First-principles data

Calculations on La3Ru2Zn (P4/mmm, #123) with r²SCAN yield a reflectance (λ = 450 nm) of 55 %, a reflectance (λ = 550 nm) of 55 %, a reflectance (λ = 633 nm) of 56 % and a reflectance (λ = 650 nm) of 56 %. With r²SCAN, we obtain for Sr12Au6In (Im-3, #204) a reflectance (λ = 450 nm) of 38 %, a reflectance (λ = 550 nm) of 59 %, a reflectance (λ = 633 nm) of 54 % and a reflectance (λ = 650 nm) of 52 %. With r²SCAN, we obtain for Ca2IrPtZn (Imm2, #44) a reflectance (λ = 450 nm) of 42 %, a reflectance (λ = 550 nm) of 46 %, a reflectance (λ = 633 nm) of 49 % and a reflectance (λ = 650 nm) of 50 %. Calculations on Zr6GeTe2 (P-62m, #189) with r²SCAN yield a reflectance (λ = 450 nm) of 42 %, a reflectance (λ = 550 nm) of 60 %, a reflectance (λ = 633 nm) of 64 % and a reflectance (λ = 650 nm) of 63 %. Calculations on BaRhZnIn (R3m, #160) with r²SCAN yield a reflectance (λ = 450 nm) of 56 %, a reflectance (λ = 550 nm) of 61 %, a reflectance (λ = 633 nm) of 66 % and a reflectance (λ = 650 nm) of 66 %. With r²SCAN, we obtain for MgPdAuSn (F-43m, #216) a reflectance (λ = 450 nm) of 63 %, a reflectance (λ = 550 nm) of 61 %, a reflectance (λ = 633 nm) of 58 % and a reflectance (λ = 650 nm) of 57 %. Calculations on Co2Ni9Zn (P4/mmm, #123) with r²SCAN yield a reflectance (λ = 450 nm) of 66 %, a reflectance (λ = 550 nm) of 67 %, a reflectance (λ = 633 nm) of 68 % and a reflectance (λ = 650 nm) of 68 %. Calculations on Mo2CrGe (P42/mmc) with r²SCAN yield a reflectance (λ = 450 nm) of 54 %, a reflectance (λ = 550 nm) of 59 %, a reflectance (λ = 633 nm) of 61 % and a reflectance (λ = 650 nm) of 60 %. Calculations on TaNb2Mo (P4/mmm, #123) with r²SCAN yield a reflectance (λ = 450 nm) of 56 %, a reflectance (λ = 550 nm) of 56 %, a reflectance (λ = 633 nm) of 58 % and a reflectance (λ = 650 nm) of 58 %. Calculations on Hf3Ni4Si2 (P-62m) with r²SCAN yield a reflectance (λ = 450 nm) of 49 %, a reflectance (λ = 550 nm) of 57 %, a reflectance (λ = 633 nm) of 53 % and a reflectance (λ = 650 nm) of 53 %. With r²SCAN, we obtain for SrNi4SbAs2 (P4/mmm, #123) a reflectance (λ = 450 nm) of 39 %, a reflectance (λ = 550 nm) of 49 %, a reflectance (λ = 633 nm) of 59 % and a reflectance (λ = 650 nm) of 60 %. With r²SCAN, we obtain for Mg3Ru2CuSn3 (P-62m) a reflectance (λ = 450 nm) of 45 %, a reflectance (λ = 550 nm) of 43 %, a reflectance (λ = 633 nm) of 46 % and a reflectance (λ = 650 nm) of 47 %. Calculations on PrNiSb2 (P4/nmm, #129) with r²SCAN yield a reflectance (λ = 450 nm) of 50 %, a reflectance (λ = 550 nm) of 43 %, a reflectance (λ = 633 nm) of 47 % and a reflectance (λ = 650 nm) of 49 %. With r²SCAN, we obtain for TaNbZn (Cmme, #67) a reflectance (λ = 450 nm) of 52 %, a reflectance (λ = 550 nm) of 59 %, a reflectance (λ = 633 nm) of 62 % and a reflectance (λ = 650 nm) of 62 %. With r²SCAN, we obtain for LaCuAl5 (P4/mmm) a reflectance (λ = 450 nm) of 63 %, a reflectance (λ = 550 nm) of 65 %, a reflectance (λ = 633 nm) of 59 % and a reflectance (λ = 650 nm) of 58 %. Calculations on B2 WMo (Pm-3m) with r²SCAN yield a reflectance (λ = 450 nm) of 55 %, a reflectance (λ = 550 nm) of 54 %, a reflectance (λ = 633 nm) of 55 % and a reflectance (λ = 650 nm) of 56 %.